{"formula": "interstitial H near the interface of nitrided SiO2 on 4H-SiC(11-20)", "case": "2.1 Å into the amorphous SiO2 from interface 1, bonded to 1 N at charge +1, bonded to 1 Si at charge -1, Fermi level at the VBM of 4H-SiC, against H2 molecules", "xc": "hybrid DFT (HSE06)", "remark": "one site in one model; not checked against measurements", "defect formation energy in charge state -1 [eV]": 3.86}
{"formula": "adsorbate-free GaN(10-10)", "case": "ordered monolayer of the carboxylic acid C5H10O2 (R-COOH → RCOO* + H*, R = butyl, H* on a surface anion), 4.06 molecules/nm², 2 per cell", "xc": "BEEF-vdW on rev-vdW-DF2 geometries", "remark": "this kind of calculation missed its lab check; such changes were mostly too negative", "change in work function after coating, taken as the vacuum-level step with band bending neglected [eV]": -0.81}
{"formula": "zinc-blende GaAs", "sg": "F-43m", "case": "Mg on Ga's site next to interstitial H, charge -1, spin 1/2, about Cs symmetry, nucleus: Ga with 4 As at 2.41 to 2.47 Å, 4.86 Å from the atom with the most spin", "xc": "DD-PBE0 on HSE06 geometries", "remark": "this charge is never the stable one; not fully relaxed; the isotropic part lacks core polarization", "isotropic hyperfine parameter a(⁶⁹Ga) [MHz]": 210, "⁶⁹Ga anisotropic hyperfine parameter b (A∥ = a + 2b) [MHz]": 4.71}
{"formula": "Pt(001)/P4mm-PbZr0.5Ti0.5O3(001)/Pt(001) junction in short circuit", "case": "16 cation planes thick, ending in (Zr,Ti)O2 below and PbO above, ordered alloy, fcc Pt strained to fit the film, abrupt single-domain model, polarized toward the top interface, at the interface that the polarization points away from", "xc": "r²SCAN+rVV10", "remark": "not checked against measurements", "density of atomic contacts across the interface between film-side O and electrode-side Pt [per nm²]": 12.6, "minimum distance between O in the film and Pt in the electrode [angstrom]": 2.07, "avg. contact length, film O to electrode Pt [angstrom]": 2.08, "density of atomic contacts across the interface between film-side Zr and electrode-side Pt [per nm²]": 12.6, "minimum distance between Zr in the film and Pt in the electrode [angstrom]": 3.04, "avg. contact length, film Zr to electrode Pt [angstrom]": 3.06}